First-principles data

gaseous SiH3(NEtMe)⁺, doublet, cation of: (ethylmethylamino)silane by ωB97X-D3(BJ) => zero-point energy correction 3.696 eV
gaseous InMe3(PH3)⁺, doublet, cation of: trimethyl(phosphine)indium by ωB97X-D3(BJ) => zero-point energy correction 3.586 eV
gaseous GeMe2(OMe)⁻, singlet, anion of: methoxodimethylgermanium by ωB97X-D3(BJ) => zero-point energy correction 3.047 eV
gaseous Si3Cl8⁻, doublet, anion of: octachlorotrisilane by ωB97X-D3(BJ) => zero-point energy correction 0.428 eV